First-principles data

Formula, Case, Functional, Remark, Equilibrium defect charge state at the electrode's Fermi level [e], Bader electron transfer from the defect to the electrode, Charge state of the N atom by Bader charge partitioning [e], "Nearest-neighbor distance of the N atom, to Si [Å]"
N on O's site in a stack of amorphous HfO2 and amorphous SiO2 between TiN(001) electrodes with 1.7 more O per nm², "9.2 Å from the electrode's outer plane at interface 2 (with the amorphous SiO2) and 1.6 Å from the boundary between the oxides, in the amorphous SiO2, at a site bonded to 2 Si, 8.6×10¹³ per cm²", DFT-r2SCAN, one site in one model, -1, -0.43, -2.26, 1.690